DFT results

r2SCAN gives cleavage through a sheet of Ru on Cu sites in the (100) plane of Cu (copper) [Fm-3m] (ruthenium sheet concentration 3.92/nm², equivalent to 1 in every 4 primitive planar cells, neutral supercell, to be split at an interlayer distance of 1.79 Å, Ru in the still intact crystal) (remark: estimated from the stress that remains) an out-of-plane expansion at the sheet of 0.08 Å.